Computed values

Crystal, Symmetry, Case, Functional, Remark, γ_surf [J/m^2]
CrAl2, I41/amd, "(001) surface, 5.8 Å film", DFT (LDA), doubtful: it includes the strain energy of another functional's geometry, 1.92
Hf3ZrFe4, P4/mmm, "(110) surface, 11.0 Å film", DFT-HSE06, doubtful: it includes the strain energy of another functional's geometry, 2.89
C1 Hf2, "R-3m, rhombohedral", "(11-20) facet, d_slab = 8.1 Å", DFT (LDA), doubtful: it includes the strain energy of another functional's geometry, 3.06
Fe4 Ni1 Pt4, "I4/mmm, tetragonal", "(1 0 0) facet, d_slab = 12.1 Å", EAM (force field), -, 2.94
Cd1 Se2 Sn1, "P4/mmm, tetragonal", "(1 1 0) facet, d_slab = 5.8 Å", DFT-PBEsol, -, 0.26
Nb1 W8, "I4/mmm, tetragonal", "(1 0 0) facet, d_slab = 19.0 Å", WC, doubtful: it includes the strain energy of another functional's geometry, 4.51
MoCo2Al, Fm-3m, "(110) surface, 4.1 Å film", PET-OMat-S (machine-learned potential), -, 1.92
Al2 Ni1 Sc1, "Cmcm, orthorhombic", "(0 0 1) facet, d_slab = 6.6 Å", DFT-HSE06, doubtful: it includes the strain energy of another functional's geometry, 2.11
BaSrBiF2, I4mm, "(100) surface, 4.1 Å film", DFT-PBEsol, -, 0.53
Ca2 La1 O6 Ta1, "C2/m, monoclinic", "(0 1 0) facet, d_slab = 8.8 Å", DFT-r2SCAN, "doubtful: the cells may differ in a second way, such as a distortion that only some of them made, so their differences needn't come from the stated change", 1.40
Ca1 In1 La1 Zn1, "F-43m, cubic", "(1 1 0) facet, d_slab = 10.7 Å", DFT (LDA), doubtful: it includes the strain energy of another functional's geometry, 0.87
VNi2Ge, P21/m, "(010) surface, 3.8 Å film", DFT-PBEsol, -, 1.91
Al2 Ba1 O8 Ti2, "P-3, trigonal", "(10-11) facet, d_slab = 12.3 Å", rigid-ion Morse (force field), -, 1.05
Au1 Ca4 Pt1, "C2/c, monoclinic", "(0 0 1) facet, d_slab = 8.2 Å", SevenNet-0 (machine-learned potential), -, 0.44
Lu1 Pt1 Sn1, "P-62m, hexagonal", "(10-10) facet, d_slab = 19.1 Å", DFT-r2SCAN, -, 1.43
MnGa12, Im-3, "(001) surface, 11.2 Å film", DFT-PBEsol, -, 0.80
Au1 In1 Sr1, "Pnma, orthorhombic", "(1 0 0) facet, d_slab = 11.5 Å", DFT-r2SCAN, -, 0.86
Bi2 Se1 Te2, "P2_1/m, monoclinic", "(0 1 0) facet, d_slab = 6.5 Å", DFT-PBEsol, doubtful: the cell's symmetry or starting geometry may have kept it from a lower structure, 0.36
Ca4SnP, P4/mmm, "(101) surface, 16.4 Å film", DFT-HSE06, doubtful: it includes the strain energy of another functional's geometry, 0.49
Cr1 Nb1 Si1, "P-62m, hexagonal", "(10-10) facet, d_slab = 11.4 Å", SevenNet-l3i5 (machine-learned potential), -, 2.36
Ag1 Ba1 Ga1 Mg1, "R3m, rhombohedral", "(11-20) facet, d_slab = 4.7 Å", HSE03+SOC, doubtful: it includes the strain energy of another functional's geometry, 0.60
Cu1 In4 Pd1, "I422, tetragonal", "(1 0 0) facet, d_slab = 6.6 Å", DFT-PBEsol, -, 0.86
Cu1 Ir8, "I4/mmm, tetragonal", "(1 1 0) facet, d_slab = 5.7 Å", DFT-PBEsol, -, 3.19
Ge2 Pd2 Pt1, "Cmc2_1, orthorhombic", "(1 0 0) facet, d_slab = 3.8 Å", DFT-PBEsol, -, 1.38